First-principles data

1. dissociative ionization of gas-phase CrCl<sub>4</sub> by electron impact to give CrCl<sub>3</sub>⁺ + Cl + 2e⁻: CCSD(T)//ωB97X-D3(BJ) (remark: not checked against measurements; some of this molecule's thresholds have a large triples correction) thermochemical threshold at 0 K 12.62 eV
2. AlHF on Al-terminated Al<sub>3</sub>Ta(110): RPBE//rev-vdW-DF2 (remark: the same calculation in rev-vdW-DF2 missed its lab check) formation energy using bulk aluminum and the gas-phase HF molecule as references -1.48 eV
3. amorphous indium zinc oxide with an atomic In:Zn ratio of 1:1, O atom (neighbours Zn at 1.93 Å (which has 4 O), Zn at 1.97 Å (3 O), In at 2.21 Å (5 O), In at 2.49 Å (5 O); 2.77 Å from the defect) at an O vacancy holding one H (charge -1; as H on metal; the missing O was bonded to 2 In and 1 Zn; nearest metals In at 1.6 Å, In at 1.8 Å, Zn at 2.3 Å, In at 3.2 Å and In at 3.3 Å): HSE06 on r2SCAN geometries (remark: such values missed their lab check; a learned potential made the glass; the structure isn't a minimum in HSE06; it may ionize in a larger cell; metals trap two of the electrons, and in HSE06 such forms are almost never as stable as charge +1) electric quadrupole coupling constant C_Q of the O-17 nucleus 2.87 MHz, asymmetry parameter η of the electric field gradient tensor 0.30
4. HfSiO4 (I41/amd), vacancy of Hf, charge -3, spin 1/2, about Cs symmetry, nucleus: Si with 4 O at 1.58 to 1.66 Å, 3.24 Å from the atom with the most spin: HSE (remark: this charge is never the stable one) Voronoi spin population of the atom -0.001 electrons
5. Rh(CH3C(O)CHC(CH2)O)(acac)2 adsorbed on Rh(111), acac: acetylacetonate: r2SCAN+rVV10//rev-vdW-DF2 (remark: the same calculation in rev-vdW-DF2 missed its lab check; the slab's lower magnetic state isn't used) formation energy relative to Rh(s), CH<sub>4</sub>(g), H<sub>2</sub>O(g) and H<sub>2</sub>(g) 14.45 eV
6. the intermediate in the aqueous cleavage of the Si-C bond of Si(OH)F2-CH2SiH3 (a cluster model of SiC or SiCO) by F⁻, 3 further explicit waters, etchant at 1 mol/L, associative path; at this point: adduct: B3LYP-D4/C-PCM Si-C bond distance (bond to the leaving group) 1.870 Å
7. Al<sub>0.83</sub>Sc<sub>0.17</sub>N:Y (2.08 cat%), layered hexagonal structure with the layers fixed flat, 0 GPa, Al<sub>39</sub>Sc<sub>8</sub>YN<sub>48</sub> quasirandom supercell, single configuration: LDA (remark: not checked against measurements) lattice constant a 3.359 Å, c lattice parameter 4.187 Å
8. 4H-SiC, Si vacancy defect, 4H polytype, charge -3, spin 1/2, on the quasi-cubic site of Si, about Cs symmetry, nucleus: C with 3 Si at 1.78 to 1.79 Å, 3.39 Å from the atom with the most spin: r2SCAN on HSE06 geometries (remark: rough, as it's sensitive to the k-mesh; in a test radical the isotropic part was over 25% off the all-electron value) ¹³C isotropic hyperfine parameter a<sub>iso</sub> 3.31 MHz, ¹³C anisotropic hyperfine parameter b (A∥ = a + 2b) 1.70 MHz
9. the first transition state in the aqueous cleavage of the Si-O bond of Si(CH3)2-O in the ring Si(CH3)2O(SiH2O)2 (a cluster model of a low-k organosilicate) by HF, 3 further explicit waters, etchant at 1 mol/L, associative path; at this point: Si-F forms and 2 H transfers: B3LYP-D4/C-PCM Si-O bond distance (bond to the leaving group) 1.840 Å, magnitude of the unstable-mode frequency 545 1/cm, bond-forming Si–F distance 1.888 Å, attack angle relative to the bond to the leaving group 173 deg
10. decomposition of adsorbed CCHCHCCCHC to adsorbed CHCHCCCHC and adsorbed atomic carbon on the Ir(211) surface: RPBE//rev-vdW-DF2 barrier height from the adsorbed reactant to the transition state 1.30 eV
11. the gas-phase dissociation SiCl2(OH2) → SiCl2 + H2O: PBE0-D3(BJ)//ωB97X-D3(BJ) (remark: not checked against measurements) bond dissociation energy at 0 K 0.49 eV
12. diamond cubic Si, substitutional Pd impurity paired with the H interstitial, overall spin moment 1 μB when the defect charge is 0, 0 μB when it is -1: HSE (remark: the spin is unsure; such energies were too low in their lab check) classical (Franck-Condon) emission energy for radiative electron capture at charge 0 0.14 eV, vertical photoionization energy for electron emission from charge state -1 0.52 eV, vertical optical emission energy, defect to valence band, charge -1 before capture 0.62 eV, optical ionization energy (vertical) for hole detrapping from charge 0 1.00 eV
13. scission of the Si-N bond of Si(NH<sub>2</sub>)<sub>2</sub>F-NHSiH<sub>3</sub> (a Si3N4 model cluster) by H<sub>2</sub>F<sub>3</sub>⁻ in aqueous solution, with 3 extra explicit water molecules and 1 M etchant, via an associative route: B3LYP-D4/C-PCM (remark: this method missed its lab check; probably overstates the barrier, as another protonated group would leave first; ωB97M-V's Si-N barriers are far below those from measured etch rates) rise in G at 25 °C evaluated between the same two points as the ωB97M-V barrier 44.2 kJ mol⁻¹
14. gas-phase dissociative electron attachment e⁻ + GaMe(iPr) → GaMe + iPr⁻: B2GP-PLYP-D3(BJ)//ωB97X-D3(BJ) (remark: not checked against measurements) thermochemical threshold at 0 K 1.38 eV
15. vacancy-compensated Mg-doped ZrO<sub>2</sub> (monoclinic, P21/c) with 3.12% Mg on cation sites and 1.56% vacancies on O sites, on a (001) polar-phase template at +2% epitaxial strain, in its own energetically favored orientation, one Zr<sub>31</sub>MgO<sub>63</sub> quasirandom configuration: GGA-PBEsol (remark: not checked against measurements) smallest pseudocubic lattice constant 5.146 Å, intermediate axis length of the pseudocubic unit cell 5.150 Å, max(a<sub>pc</sub>, b<sub>pc</sub>, c<sub>pc</sub>) 5.353 Å
16. GaP (F-43m), boron replacing gallium at the intrinsic stacking fault on the (111) plane, charge state 0: PBEsol on rescaled r2SCAN geometries (VASP) (remark: not checked against measurements) E<sub>seg</sub> at the site nearest the fault plane, negative for binding 0.040 eV, segregation energy at the lowest-energy site near the fault (negative = bound) -0.010 eV